At the r²SCAN level, Zn3Al3Si2TaO14 [P321] (remark: doubtful) shows a hole mass (harmonic mean over directions) of 5.716 m_e.
According to r2SCANh, Hg4 Se1 Te4 Zn1 [I-4m2, No. 119] has a calculated smallest direct gap of 0.272 eV.